Simulation summary

At the r2SCAN level, Sn2CuRhLa (P4/nmm) shows a R at λ = 450 nm of 40 %, a R at λ = 550 nm of 47 %, a R at λ = 633 nm of 48 % and a R at λ = 650 nm of 51 %. According to r2SCAN, ZnCu3Sr (Imma) has a strontium 4d density of states at the Fermi energy per eV per strontium atom of 0.69, a copper 3d density of states at the Fermi energy per eV per copper atom of 0.10 and a zinc 3d density of states at the Fermi energy per eV per zinc atom of 0.012. At the r2SCAN level, Sc2SbSe (R-3m) shows a R at λ = 450 nm of 37 %, a R at λ = 550 nm of 33 %, a R at λ = 633 nm of 33 % and a R at λ = 650 nm of 34 %. At the r2SCAN+rVV10 level, C4H9B5La2O15 (Cc) shows a boron 2p occupation number per atom of 1.1, a mean energy of the filled boron 2p states measured from the valence band edge of -5.20 eV, a carbon 2p occupation number per atom of 2.5, a mean energy of the filled carbon 2p states measured from the valence band edge of -4.40 eV, an oxygen 2p occupation number per atom of 4.8 and a mean energy of the filled oxygen 2p states measured from the valence band edge of -2.91 eV. At the r2SCAN+U level, Sn2NpKCl8 (P-1) shows a Np-site μ_spin magnitude (incl. SOC) of 3.58 μB and a total spin moment M_spin with spin–orbit coupling (SOC) of 3.88 μB per formula unit. At the r2SCAN level, Hf3NbAl2C2 (P3m1) shows an average interband ε₂ between 800 and 2500 nm of 27. At the r2SCAN level, AmRbFr2F6 (R-3m) shows a main component Vzz of the EFG tensor at F of 0.46 ×10²¹ V/m² and a quadrupole asymmetry parameter for fluorine of 0.32. At the r2SCAN level, Ni15Hf (P4/mmm) shows a net magnetization of 0.6 μB/atom. According to r2SCAN, SrCd2ZnF8 (P-1) has a formation energy of -2.9 eV atom⁻¹. According to HSE06, C2H8N4O4Se (P-1) has a calculated minimum vertical gap between the valence and conduction bands of 5.96 eV and a calculated Eg (with SOC) of 5.78 eV. At the r2SCAN level, IrGaCa2O6 (P21/c) shows a calculated electronic band gap of 0.3 eV. According to r2SCAN, AuVNb (Cm) has a shortest Nb–V bond length of 2.66 Å and a shortest V–Au bond length of 2.73 Å. At the r2SCAN level, SnCu5Y12 (Immm) shows a (ρλ)_max (worst transport axis) of 53.7 ×10⁻¹⁶ Ω m² and a spin polarisation of the current of 22 %. At the r2SCAN+rVV10 level, Rb8At3Br4 (C2/m) shows a calculated electronic band gap of 0.0 eV. At the r2SCAN level, Re2Hf (P63/mmc) shows a plasma energy ħω_p of 4.21 eV, a Fermi-surface rms average of vF of 4.25 ×10⁵ m/s, an interconnect figure of merit ρλ of 12.3 ×10⁻¹⁶ Ω m², a minimum plasma energy ħω_p of 4.11 eV, a maximum plasma energy ħω_p of 4.40 eV and a best-axis ρλ of 11.5 ×10⁻¹⁶ Ω m². According to r2SCAN, SrCaPt8B2 (P6/mmm) has a D(EF) of 0.44 per eV per atom.